1. ZrNiAs (space group Pnma), (101) surface, no spin: r2SCAN E_surf 1.6 J/m2
2. CdI2-type HfSe2: r2SCAN electronic dielectric permittivity εel (r2SCAN meta-GGA) 9.19; vs experiment: electronic permittivity 8.05 (in the basal plane, infrared reflectivity)
3. Gd2Al3 (space group R-3m, rhombohedral), (0001) face: r2SCAN (remark: on (0001), with the saddle 0.32 eV below the gas) ΔE‡_diss from H2O(g) (r²SCAN) 0.00 eV
4. LiAg15Ga16Se24S8 (space group P1): HSE06 total magnetic moment per atom 0.0 Bohr magnetons per atom
5. K2TiO3 (space group Cmcm, orthorhombic), (111) face: r²SCAN+rVV10 E_surf 0.7 J/m2
6. Zn2FeCr3O8 (space group R-3m), (0001) surface: r2SCAN ionization potential (IP) 4.3 eV
7. Ti16Fe15Ge (space group Fm-3m, cubic): r2SCAN shear modulus 61 GPa, Young's modulus 141 GPa
8. Ti3CSb (space group Cmcm): r2SCAN elongation of the equilibrium morphology 1.25, flatness of the minimum-surface-energy crystal shape 1.19, dominant facet family's share of the equilibrium crystal shape (ECS) area 41 %, weighted surface energy of the Wulff shape 1.61 J/m2, formation energy E_f of 5 nm NPs -0.573 eV per atom, sphericity of the Wulff shape 0.91
9. Cs2BeF4 (space group Pnma, orthorhombic): r²SCAN+rVV10 shear modulus 15 GPa, Young's modulus 39 GPa
10. Hf4CuGe4 (space group C2/m): r2SCAN D_calc 11.34 g/cm^3, decomposition energy (negative if stable) 19 meV/atom, cohesive energy 5.61 eV per atom, density of states at the Fermi energy 0.36 per eV per atom
11. ordered Sr0.75Ca0.25S (space group Cmmm, orthorhombic): r2SCAN electronic dielectric permittivity εel (r2SCAN meta-GGA) 4.38
12. InAl4Sb5 (space group Imm2), neutral Al vacancy: r²SCAN+rVV10 total magnetic moment change ΔM upon vacancy formation 0.79 μB